Simulation summary

Within DFT-r2SCAN, Ce2Fe12P7 (space group P-6) is found to have an elastic modulus c11 of 307 GPa, an elastic modulus c12 of 87.9 GPa, an elastic modulus c13 of 63.4 GPa, an elastic modulus c33 of 251 GPa and an elastic modulus c44 of 121 GPa.
WFe3Al2 (space group P4/mmm) was studied in DFT-r2SCAN, where its elastic modulus c11 equals 222 GPa, its elastic modulus c12 equals 102 GPa, its elastic modulus c13 equals 119 GPa, its elastic modulus c33 equals 242 GPa, its elastic modulus c44 equals 131 GPa and its elastic modulus c66 equals 113 GPa.
Within r2SCAN+U, Ga2VO4 (space group Imma) is found to have an elastic modulus c44 of 91.6 GPa, an elastic modulus c55 of 88.9 GPa and an elastic modulus c66 of 65.7 GPa.
Within r2SCAN+U, SrCa7Mn5Ti3O23 (space group P1) is found to have an elastic modulus c44 of 88.6 GPa, an elastic modulus c55 of 70.1 GPa, an elastic modulus c66 of 113 GPa, an elastic modulus c14 of -3.2 GPa, an elastic modulus c15 of -0.7 GPa and an elastic modulus c16 of -2.1 GPa.
Within DFT-r2SCAN, TiTa2Nb6 (space group C2/m) is found to have an elastic modulus c46 of 12.3 GPa.
C7H6N2O8 (space group C2) was studied in r2SCAN+rVV10, where its elastic modulus c44 equals 8.7 GPa, its elastic modulus c55 equals 12.3 GPa, its elastic modulus c66 equals 14.3 GPa, its elastic modulus c15 equals -10.4 GPa, its elastic modulus c25 equals 0.9 GPa and its elastic modulus c35 equals -2.1 GPa.
Within r2SCAN+rVV10, C14H20CoN10O8 (space group P-1) is found to have an elastic modulus c24 of -3.8 GPa, an elastic modulus c25 of 2.3 GPa, an elastic modulus c26 of 0.4 GPa, an elastic modulus c34 of -10.6 GPa, an elastic modulus c35 of 5.8 GPa and an elastic modulus c36 of -1.6 GPa.
Within DFT-r2SCAN, Th3SnN3 (space group C2/m) is found to have an elastic modulus c44 of 52.8 GPa, an elastic modulus c55 of 54.8 GPa, an elastic modulus c66 of 45.9 GPa, an elastic modulus c15 of 7.7 GPa, an elastic modulus c25 of -1.1 GPa and an elastic modulus c35 of -6.9 GPa.
Within DFT-r2SCAN, BaCoZn3 (space group Pm-3m) is found to have an elastic modulus c11 of 137 GPa, an elastic modulus c12 of 21.9 GPa and an elastic modulus c44 of 16.8 GPa.
TaNbO5 (space group Cc) was studied in DFT-r2SCAN, where its elastic modulus c46 equals 11.9 GPa.
Within DFT-r2SCAN, Sr3Ni2Sn3 (space group C2/m) is found to have an elastic modulus c44 of 22.2 GPa, an elastic modulus c55 of 9.2 GPa, an elastic modulus c66 of 35.0 GPa, an elastic modulus c15 of 2.6 GPa, an elastic modulus c25 of -2.3 GPa and an elastic modulus c35 of -1.5 GPa.
V4Mo2Cr3 (space group P-3m1) was studied in DFT-r2SCAN, where its elastic modulus c11 equals 250 GPa, its elastic modulus c12 equals 92.4 GPa, its elastic modulus c13 equals 98.7 GPa, its elastic modulus c33 equals 193 GPa, its elastic modulus c44 equals 109 GPa and its elastic modulus c14 equals 26.7 GPa.
Within DFT-r2SCAN, AgAl6 (space group R-3m) is found to have an elastic modulus c11 of 148 GPa, an elastic modulus c12 of 65.3 GPa, an elastic modulus c13 of 70.8 GPa, an elastic modulus c33 of 159 GPa, an elastic modulus c44 of 44.0 GPa and an elastic modulus c14 of 9.2 GPa.
Within DFT-r2SCAN, Zr2Al3Si2 (space group C2/m) is found to have an elastic modulus c44 of 95.7 GPa, an elastic modulus c55 of 76.3 GPa, an elastic modulus c66 of 74.5 GPa, an elastic modulus c15 of -12.0 GPa, an elastic modulus c25 of 16.4 GPa and an elastic modulus c35 of -4.6 GPa.
CdSnGeAsP (space group P1) was studied in DFT-r2SCAN, where its elastic modulus c45 equals -0.8 GPa, its elastic modulus c46 equals 1.8 GPa and its elastic modulus c56 equals 0.1 GPa.
CaAuZn11 (space group C2/m) was studied in DFT-r2SCAN, where its elastic modulus c46 equals 2.6 GPa.
Ti3Zn4Al2 (space group C2/m) was studied in DFT-r2SCAN, where its elastic modulus c46 equals 4.5 GPa.
Ca2Mn12P7 (space group P-6) was studied in DFT-r2SCAN, where its elastic modulus c11 equals 171 GPa, its elastic modulus c12 equals 47.0 GPa, its elastic modulus c13 equals 33.7 GPa, its elastic modulus c33 equals 171 GPa and its elastic modulus c44 equals 68.1 GPa.
Ba2Bi2Si4O13 (space group C2/c) was studied in DFT-r2SCAN, where its elastic modulus c46 equals -10.3 GPa.
Within DFT-r2SCAN, Sr2Ag(PO4)2 (space group C2/m) is found to have an elastic modulus c46 of 9.2 GPa.
Mg2VWO6 (space group P1) was studied in r2SCAN+U, where its elastic modulus c45 equals -3.4 GPa, its elastic modulus c46 equals -1.6 GPa and its elastic modulus c56 equals -4.6 GPa.
Within DFT-r2SCAN, Ba5PdAg2 (space group C2/c) is found to have an elastic modulus c11 of 18.9 GPa, an elastic modulus c12 of 12.2 GPa, an elastic modulus c13 of 11.0 GPa, an elastic modulus c22 of 25.7 GPa, an elastic modulus c23 of 15.6 GPa and an elastic modulus c33 of 32.6 GPa.
zinc cadmium selenocyanate (CdZn(SeCN)4) (space group I-4) was studied in DFT-r2SCAN, where its elastic modulus c16 equals -0.3 GPa.
Within DFT-r2SCAN, Sc3Te2 (space group Pnma) is found to have an elastic modulus c11 of 136 GPa, an elastic modulus c12 of 48.2 GPa, an elastic modulus c13 of 45.3 GPa, an elastic modulus c22 of 125 GPa, an elastic modulus c23 of 50.8 GPa and an elastic modulus c33 of 123 GPa.